{"compound": "Si at the Mo(001)/TiN(001) coincidence interface", "system": "A = 0.79 nm² per solute, coincidence lattice of 8:9 surface meshes, azimuthal rotation 45°, TiN strained by -0.7% and -0.7%", "method": "r²SCAN", "remark": "not checked against measurements; an idealized interface, with no sites tried inside the TiN", "ΔE_seg for the most stable segregation site, bulk Mo substitutional reference (negative = attractive) [eV]": -1.86}
{"compound": "InAs (F-43m) with Mg on 3.7% of the In sites (6.6×10²⁰ cm⁻³)", "system": "periodic array of neutral dopants, at the undoped r2SCAN+rVV10 lattice, no spin-orbit coupling", "method": "TASK on r2SCAN geometries", "remark": "not checked against measurements", "number of free holes contributed by each dopant atom": 1}
{"compound": "Si0.5Ge0.5(100)-(2×1), with one H on each dimer atom, after replacing 6.5 H per nm² by Br", "system": "removal of one surface atom as GeBr4(g), 1.23 nm² cell", "method": "r2SCAN+rVV10", "remark": "not checked against measurements; an upper bound; one random arrangement of the alloy", "removal energy at the easiest site found, with any ligands taken from the surface [eV]": 6.90}
{"compound": "α-In2Se3 vdW bilayer stacked AbBcA BaCcB with fourfold coordination in the two outer cation planes", "system": "under +1% biaxial strain, stacking listed bottom to top, anions in uppercase", "method": "optB86b-vdW", "remark": "not checked against measurements", "vacuum-aligned VBM (upper-side vacuum) [eV]": -5.215, "conduction band edge E_c relative to the vacuum level on the upper side [eV]": -4.765}